Calculated properties

GFN1-xTB (tight binding) run on Al4P2AsSb [Pmm2], at 8 GPa (remark: without LO-TO splitting) finished: highest Γ-point phonon frequency = 495 cm⁻¹
rev-vdW-DF2 run on trigonal Mn2Sb2O5 [No. 164], at p = 4.5 GPa finished: maximum local spin moment = 4.377 Bohr magnetons
DFT-PBEsol run on orthorhombic Mg2Hg3Te5 [No. 44] finished: calculated band gap = 0.33 eV
PET-OMAD-S (machine-learned potential) run on wurtzite InSb finished: lowest zone-center optical phonon frequency (negative if imaginary) = 33.65 cm⁻¹
DFT-PBE run on sinoite (Si2N2O), under biaxial strain of +3% in the (010) plane, other dimensions fixed finished: calculated band gap = 4.32 eV
DFT (LDA) run on monoclinic Al3B5Sb8 [No. 6] finished: DOS within ~0.4 eV of E_F = 0.242 states/eV per atom
DFT-r2SCAN run on monoclinic Sc3InN4 [No. 15] finished: E_f = -1.62 eV atom⁻¹
HSE06@PBE run on monoclinic Ge4SSe2Te [No. 6], +4.5% [010] uniaxial strain finished: calculated band gap = 0.81 eV
DFT (LDA) run on CuInSn [I4mm] finished: DOS within ~0.2 eV of E_F = 0.456 states/eV per atom
DFT-PBEsol run on hcp Cu [No. 194], biaxial ε_∥ = +1.2%, (11-20) plane finished: DOS within ~0.2 eV of E_F = 0.326 states/eV per atom, mean magnitude of the group velocity on the Fermi surface = 9.616 10⁵ m/s, average in-plane stress (tensile positive) = 3.053 GPa
DFT-PBE run on tetragonal YPbPS [No. 123] finished: unit-cell parameter a = 4.106 Å, unit-cell parameter c = 5.835 Å, mass density = 6.063 g cm⁻³, ⟨d_NN⟩ = 2.903 Å, shortest S–X distance (X in the first shell) = 2.903 Å, distance from sulfur to the furthest atom in its first coordination sphere = 2.917 Å
DFT-r2SCAN run on orthorhombic SrAl2HfO6 [No. 44] finished: mean atomic volume = 10.3 Å³ per atom
rVV10 run on SnPtSe4, 2D sheet, +2.25% equibiaxial in-plane strain finished: VBM depth below vacuum = 5.67 eV
SevenNet-0 (machine-learned potential) run on Sc4InN5 [R-3m], -1.6% biaxial strain in the (0001) plane finished: mean atomic volume = 11.5 Å³ per atom
MACE-MPA-0 (machine-learned potential) run on tetragonal Sr2RuSnO6 [No. 87], biaxial ε_∥ = +0.8%, (001) plane finished: mean atomic volume = 13.4 Å³ per atom
SCAN run on orthorhombic FeSb2 [No. 58] (remark: doubtful) finished: DOS within ~0.2 eV of E_F = 0.113 states/eV per atom